Simulation summary

## diamond (carbon), substitutional Cd impurity (Cd_C), charge -1, spin 1/2, about C3v symmetry, nucleus: C with 3 C at 1.49 Å and 1 Cd at 1.94 Å, with the most spin
DD-PBE0 on HSE06 geometries results
isotropic ¹³C hyperfine coupling constant: 62.2 MHz
dipolar ¹³C hyperfine coupling constant T (A∥ = a_iso + 2T): 54.0 MHz
Voronoi atomic spin population ρ: 0.432 electrons

## 4H-carborundum, Be–Be defect pair (Be_Si–Be_Si), 4H polytype, charge -1, spin 1/2, on the hexagonal site of Si and the hexagonal site of Si, about C1 symmetry, nucleus: C with 1 Be at 1.80 Å and 3 Si at 1.84 to 1.86 Å, 3.21 Å from the atom with the most spin
r²SCAN on HSE06 geometries results
remark: in a test radical the isotropic part was over 25% off the all-electron value
isotropic ¹³C hyperfine coupling constant: 18.2 MHz
dipolar ¹³C hyperfine coupling constant T (A∥ = a_iso + 2T): 7.10 MHz